CsRbCN2 (P-3m1) by r²SCAN -> E_f -0.49 eV atom⁻¹
LiMn6Ga2Sn4 (P6/mmm) by r²SCAN -> E_f -0.12 eV atom⁻¹
orthorhombic EuPtTlSn (Cmc2₁) by r²SCAN -> E_f -0.69 eV atom⁻¹
tetragonal Rb₂MgSiSe₄ (I-42m) by r2SCAN+rVV10 -> E_f -1.22 eV atom⁻¹
tetragonal BiPd₂O₄ (I4₁/a) by PBE -> E_f -0.75 eV atom⁻¹
orthorhombic LiGeBO₄ (I2₁2₁2₁) by r²SCAN -> E_f -2.14 eV atom⁻¹
BaAg2SnSe4 (I222) by PBEsol -> E_f -0.71 eV atom⁻¹
Co18In (R-3) by r²SCAN -> E_f 0.06 eV atom⁻¹
KBaTe4 (I422) by r²SCAN -> E_f -1.04 eV atom⁻¹
KMoF4 (C2/c) by HSE06 -> E_f -2.70 eV atom⁻¹
hexagonal YBeB₂ (P6₃/mmc) by r²SCAN -> E_f -0.15 eV atom⁻¹
orthorhombic LaNbO₃ (Pnma) by r²SCAN -> E_f -3.06 eV atom⁻¹